| compound | theory | remark | Φ_m,vac (separated metal slab) [eV] | ideal work of separation with unrelaxed surfaces [J/m^2] |
|---|---|---|---|---|
| Nb3Pt deposited on hafnium oxide | r2SCAN | a learned potential made the glass | 3.90 | 2.95 |
| Hf3Sn deposited on zirconia | r2SCAN | a learned potential made the glass | 3.58 | 3.19 |